DFT results

monoclinic Cu4 Si2 Y3 (C2/m), (001) slab, 7.7 Å thick film; PET-OMAD-S (machine-learned potential); surface formation energy: 1.2 J m-2
fergusonite lutetium orthoniobate, (010) slab, 5.4 Å thick film; PET-OMat-S+D3(BJ) (machine-learned potential); surface formation energy: 1.4 J m-2
tetragonal Hf1 N4 Ti2 Zr1 (P4mm), (110) slab, 8.8 Å thick film; r2SCAN; surface formation energy: 1.5 J m-2
tetragonal Ga1 Ir2 Ti1 (I4/mmm), (100) slab, 6.1 Å thick film; r2SCAN+SOC; surface formation energy: 2.6 J m-2
Sc4Ag2ZnGa (R-3m), (11-20) surface, 9.5 Å film; MACE-MPA-0 (machine-learned potential); surface formation energy: 1.1 J m-2
Nb5Co (Cmmm), (010) surface, 13.3 Å film; MACE-MPA-0 (machine-learned potential); surface formation energy: 2.3 J m-2
Fe5Pt (R-3m), (11-20) surface, 3.9 Å film; EAM (force field) (remark: not the ground state); surface formation energy: 1.0 J m-2
Mo4Rh5Zn (P4/mmm), (110) surface, 7.7 Å film; HSE06 (remark: doubtful: it includes the strain energy of another functional's geometry); surface formation energy: 2.8 J m-2